Computed values

a-MoO3 with 4.1 OH/nm² (Mo native oxide model), reaction [C4H9S]* + MoCl5 → Cl* + [C4H9S]MoCl4 at a full inhibitor layer of butanethiol (bound by BuSH + OH* → C4H9S* + H2O; 4.1 per nm²), less one molecule per cell,, 1.46 nm² surface unit cell
functional: r2SCAN+rVV10
remark: one patch of a glass that a learned potential made
reacting Mo-S distance at the transition state (shorter of two): 2.38 Å
reacting Mo-S distance at the transition state (longer of two): 3.13 Å
reacting Cl-Mo distance at the transition state (shorter of two): 2.57 Å
reacting Cl-Mo distance at the transition state (longer of two): 2.63 Å

dehydrated surface of amorphous SiO2 bearing strained, exposed Si centers and 1.4 free OH groups per square nanometer, reaction [C4H9S]* + MoO2Cl2 → Cl* + [C4H9S]MoO2Cl at a full inhibitor layer of butanethiol (bound by BuSH → C4H9S* + H*; 0.7 per nm²), 1.45 nm² surface unit cell
functional: r2SCAN+rVV10
remark: one patch of a glass that a learned potential made; the slab has a lower form
reacting Mo-S distance at the transition state: 2.37 Å
reacting Cl-Si distance at the transition state: 2.22 Å
reacting Mo-Cl distance at the transition state: 2.81 Å
reacting S-Si distance at the transition state: 2.70 Å

a-Al2O3 with a surface OH coverage of 7.2 per nm², reaction [CH3S]* + MoO2Cl2 → Cl* + [CH3S]MoO2Cl at a full inhibitor layer of methanethiol (bound by MeSH + OH* → CH3S* + H2O; 4.5 per nm²), 1.11 nm² surface unit cell
functional: r2SCAN+rVV10
remark: an unconfirmed saddle; one patch of a glass that a learned potential made; the slab has a lower form
reacting Mo-S distance at the transition state: 2.39 Å
reacting Cl-Al distance at the transition state: 2.31 Å
reacting Mo-Cl distance at the transition state: 2.65 Å
reacting S-Al distance at the transition state: 2.87 Å

bare Mo(110), reaction [CH3S]* + MoO2Cl2 → Cl* + [CH3S]MoO2Cl at a full inhibitor layer of methanethiol (bound by MeSH → CH3S* + ½ H2; 7.8 per nm²), 1.54 nm² cell
functional: r2SCAN+rVV10
remark: an unconfirmed saddle
reacting Mo-S distance at the transition state: 2.36 Å
reacting Mo-Cl distance at the transition state (shorter of two): 2.69 Å
reacting Mo-Cl distance at the transition state (longer of two): 2.95 Å